hexagonal germania, N substituting for O (N_O), charge +1, spin 1, about C1 symmetry, nucleus: O with 2 Ge at 1.73 to 1.76 Å, 2.65 Å from the atom with the most spin
functional: hybrid DFT (HSE06)
remark: a lower, rearranged state exists
¹⁷O Fermi contact term: -10.7 MHz
¹⁷O anisotropic hfi parameter (A∥ − a)/2: -3.29 MHz
oxygen-17 quadrupole coupling constant (QCC): -7.45 MHz
quadrupolar asymmetry parameter ηQ: 0.62
integrated spin magnetization in the atom's Voronoi volume: 0.039 electrons
s-orbital spin population in the atom's PAW sphere: 0.003 electrons

aqueous conversion of [VF5(H2O)]²⁻ (octahedral, triplet) to [VF5]²⁻ (trigonal bipyramidal, triplet), any H2O consumed or released counted as liquid water
functional: PBE0-D3(BJ)/SMD//B3LYP-D4 with no outer waters
remark: not checked against measurements
standard free energy change ΔG° at 25 °C: 5.7 kJ mol⁻¹

the gas-phase dissociative electron attachment e⁻ + AlCl(OSiMe3) → AlCl⁻ + OSiMe3
functional: PBE0-D3(BJ)//ωB97X-D3(BJ)
remark: not checked against measurements
thermochemical threshold at 0 K: 3.38 eV

wurtzite gallium(III) nitride, nitrogen–gallium divacancy (V_N–V_Ga), total spin moment of 1 μB in the +3 charge state and 2 μB in the +2 charge state
functional: DFT (r2SCAN)
remark: the spin is unsure; may be a broken-symmetry spin state; one charge would lose its carrier to a band; such values missed their lab check
E_rel (q = +3, from the q = +2 geometry): 0.34 eV
electron–phonon coupling strength (Huang–Rhys factor) in charge state +3, from the geometry of charge state +2: 8.2
effective vibrational energy ħΩ of the charge +3 state along the +3/+2 configuration coordinate: 30 meV
E_rel (q = +2, from the q = +3 geometry): 0.34 eV
electron–phonon coupling strength (Huang–Rhys factor) in charge state +2, from the geometry of charge state +3: 8.4
effective vibrational energy ħΩ of the charge +2 state along the +3/+2 configuration coordinate: 29 meV

m-hafnia, Ir interstitial defect (Ir_i), total spin moment of 1 μB in the +2 charge state and 0 μB in the +1 charge state
functional: DFT (r2SCAN)
remark: such energies were too low in their lab check
vertical emission energy for recombination of a conduction band electron with the defect in charge state +2: 2.02 eV
optical ionization energy (vertical) for electron detrapping from charge +1: 3.83 eV

rhombohedral aluminium fluoride, Ge substituting for Al (Ge_Al), Δμi = 0 for all elements, relative to the elemental phases
functional: rev-vdW-DF2 with HSE06 band edges
remark: not checked against measurements
formation energy with the Fermi level at midgap: 6.09 eV
preferred defect charge q with the electron chemical potential at mid-gap: 1 e

Ga-doped layered hexagonal Al0.75Sc0.25N (8.33% of cation sites, layers held flat), film constrained in plane to the (0001) net of the wurtzite phase, equibiaxial strain -2%, alloy modeled by one Al32Sc12Ga4N48 SQS
functional: HSE06 on r2SCAN+rVV10 geometries
remark: this method missed its lab check
theoretical band gap (counting any defect levels): 3.02 eV

gaseous Zr(vinyl)Cl3, name: trichloro(vinyl)zirconium
functional: binary-encounter-Bethe (BEB) theory on Hartree-Fock orbitals with an ωB97M-V threshold
remark: not checked against measurements; Hartree-Fock's electronic state may differ from DFT's
⟨σ_ion v⟩ for Maxwellian electrons at kT_e = 2 eV: 2.6e-16 m³/s
⟨σ_ion v⟩ for Maxwellian electrons at kT_e = 3 eV: 2.7e-15 m³/s
⟨σ_ion v⟩ for Maxwellian electrons at kT_e = 5 eV: 2.1e-14 m³/s
⟨σ_ion v⟩ for Maxwellian electrons at kT_e = 10 eV: 1.2e-13 m³/s

reaction Cu(hfac)2* → Cu(CF3C(O)CC(CF3)O)(hfac)* + H* on Al-terminated θ-CuAl2(001), hfac: hexafluoroacetylacetonate
functional: RPBE//rev-vdW-DF2
remark: the surface itself rearranges; it probably has a faster way to split
forward activation barrier from the adsorbed reactant: 2.33 eV
transition-state energy relative to the gas-phase reactant: -0.94 eV

the reaction Al(N(CH3)2)I* → AlI* + N(CH3)2* on Al-terminated Al3Ti(110)
functional: rev-vdW-DF2
remark: this method puts whole depositions too far uphill
surface reaction energy ΔE, each adsorbate in its own cell: 0.47 eV

the reaction CH2CO* → CH2C* + O* on Ru(0001)
functional: optB88-vdW//rev-vdW-DF2
remark: the same calculation in rev-vdW-DF2 missed its lab check
forward activation barrier from the adsorbed reactant: 1.01 eV
transition-state energy relative to the gas-phase reactant: -0.99 eV

the gas-phase reaction RuO4 + Si(OH)(NH2)3 → RuO3(OSi(NH2)3)(OH), second reactant: a molecular model of a silanol on nitride; surface modeled: silicon nitride
functional: ωB97X-D3(BJ)
remark: a species has a lower, rearranged form
H···O separation in the product after cleavage of this bond: 2.17 angstrom
Mayer bond order of the broken H-O bond in the product: 0.00
length of the newly formed Ru–O bond in the product: 1.94 angstrom
Ru-O Mayer BO (bond formed, product): 0.80
length of the newly formed H–O bond in the product: 0.99 angstrom
H-O Mayer BO (bond formed, product): 0.90